First-principles data

At the r2SCAN meta-GGA level, the neutral point defect V<sub>Ta</sub> in TaMnCo<sub>2</sub> in #225 (32-atom supercell) shows an average outward displacement of the defect's nearest neighbors of 0.027 Å and a displacement d<sub>max</sub> of the most displaced host atom of 0.063 Å.

According to r2SCAN meta-GGA, the neutral point defect V<sub>Zn</sub> (site 3 of 4) in Ca<sub>3</sub>LaZn<sub>8</sub> in #143 (36-atom supercell) has an average outward displacement of the defect's nearest neighbors of 0.005 Å and a displacement d<sub>max</sub> of the most displaced host atom of 0.136 Å.

At the r2SCAN meta-GGA level, a neutral Ge vacancy (site 3 of 3) in Ca2Cu3ZnGe4 in P-4m2 (30-atom cell) shows an average outward displacement of the defect's nearest neighbors of -0.091 Å and a displacement d<sub>max</sub> of the most displaced host atom of 0.321 Å.

At the r2SCAN meta-GGA level, the neutral point defect V<sub>Y</sub> in Y<sub>4</sub>ZrN<sub>5</sub> in #87 (30-atom supercell) shows an average outward displacement of the defect's nearest neighbors of 0.175 Å and a displacement d<sub>max</sub> of the most displaced host atom of 0.242 Å.